Calculated properties

| Compound | Space group | System | Functional | Cleaving energy [J/m^2] |
|---|---|---|---|---|
| ZrSSe | #164 | sheet, 3L | LDA | 0.2 |
| rhombohedral Bi2Te3 | #166 | sheet, thickness 1 layer | rev-vdW-DF2 | 0.3 |
| BN | #187 | sheet, 2L | r2SCAN+rVV10 | 0.4 |
| BiSbSeTe2 | P21/m | sheet, 1 layer | r2SCAN+D3(BJ) | 0.3 |